orthorhombic yttrium monoaluminate (Pnma), antisite Y on the Al sublattice, under the most favorable growth conditions for the defect by r²SCAN with HSE06 band edges (remark: further charges may be stable) => energy of defect formation with the Fermi level at the gap centre 2.77 eV
monoclinic ScHf3S6 (C2/m), (10-1)-oriented surface, ScHf3S6-terminated, with ScHf3S6 beneath by DFT (r2SCAN) => average surface stress (fxx + fyy)/2 (positive in tension) 1.4 N/m
tetragonal CuPS3 (P4_2/mnm), (101)-oriented surface, S-terminated, with Cu beneath, from the bulk band edges by hybrid DFT (HSE06) => valence band maximum below the vacuum level 6.02 eV
chalcopyrite In0.5Al0.5As, H interstitial defect by r²SCAN+rVV10 with HSE06 band edges => (1+/1-) defect level above the top of the valence band 0.94 eV, (1+/1-) defect level below the bottom of the conduction band 0.70 eV
YCrO4F (C2/m), (100) surface, ending in O over F and Cr, from the bulk band edges by DFT (r2SCAN) => electron affinity χ 6.89 eV
monoclinic iridium ditelluride (C2/m), (010)-oriented surface, IrTe2-terminated, with IrTe2 beneath by DFT (r2SCAN) => out-of-plane displacement of outer tellurium atoms (positive away from the slab centre) 0.06 Å, out-of-plane displacement of outer iridium atoms (positive away from the slab centre) -0.35 Å
Sr3MnN3 (P63/m), neutral N vacancy, N-rich by DFT (r2SCAN) => defect formation energy 2.69 eV
monoclinic dialuminum triselenide (Cc), As incorporated on the Se sublattice, Wyckoff site 4a, (x, y, z) = (0.36, 0.41, 0.12), atomic chemical potentials minimizing the defect formation energy by r²SCAN with HSE06 band edges (remark: further charges may be stable) => E_f(q = +2, EF = E_VBM) 1.56 eV, E_f(q = +1, EF = E_VBM) 1.30 eV, E_f(q = 0, EF = E_VBM) 0.97 eV, E_f(q = -1, EF = E_VBM) 1.90 eV
elemental ruthenium, migration of the Co_Ru–V_Ru pair by DFT (r2SCAN) => migration barrier in all three dimensions 2.01 eV, energy of the highest saddle point for an impurity jump 1.44 eV, Arrhenius activation energy for diffusion 4.80 eV, energy of vacancy formation 2.89 eV, E_bind of the vacancy-impurity complex (attractive if > 0) 0.10 eV
rhombohedral ordered ZnSe0.5S0.5 (R3m), antisite Se on the Zn sublattice, site 3a: 0 0 0 by r²SCAN with HSE06 band edges (remark: further charges may be stable) => number of unpaired electrons in the +2 charge state 0.00, number of unpaired electrons in the +1 charge state 1, number of unpaired electrons in the 0 charge state 0.00, number of unpaired electrons in the -2 charge state 0.00
orthorhombic magnesium diselenite (Pbcn), Mg self-interstitial, under the most favorable growth conditions for the defect by r²SCAN with HSE06 band edges (remark: further charges may be stable) => E_f(q = +2, EF = E_VBM) -0.39 eV, E_f(q = +1, EF = E_VBM) 1.58 eV, E_f(q = 0, EF = E_VBM) 3.62 eV
monoclinic GeNb2O6 (Cc), F incorporated on the O sublattice, site 4a: 0.06 0.08 0.29 by r²SCAN with HSE06 band edges (remark: further charges may be stable) => PL band width W(300 K) for hole capture by the 0 state 0.55 eV
CaRh2B2 (Fddd), (111) surface, ending in Ca over B by DFT (r2SCAN) => surface formation energy 1.45 J/m^2
α-quartz SiO2 (P3221), Al on Si's site next to interstitial Cu by hybrid DFT (HSE06) => (1+/0) defect level above the top of the valence band 2.63 eV, (1+/0) defect level below the bottom of the conduction band 5.15 eV
tetragonal Ag2BeSiSe4 (I-4), Se monovacancy by r²SCAN with HSE06 band edges => zero-phonon line (ZPL) for electron capture at q = +2 1.55 eV, Franck–Condon relaxation energy on electron trapping by the +2 charge state 0.50 eV, average phonon energy ⟨ħω⟩ for electron trapping at a defect of charge +2 27 meV, lower-bound estimate of the Huang–Rhys parameter S for electron trapping in charge state +2 18.4, classical CC-diagram barrier to nonradiative electron trapping by a defect of charge +2 0.55 eV, emission peak energy for radiative electron capture in charge state +2 1.05 eV
zinc monoxide, pair made of N incorporated on the O sublattice and S incorporated on the O sublattice by hybrid DFT (HSE06) (remark: N_O–S_O can rearrange into a lower defect) => (0/1-) defect level above the top of the valence band 1.62 eV, (0/1-) defect level below the bottom of the conduction band 0.91 eV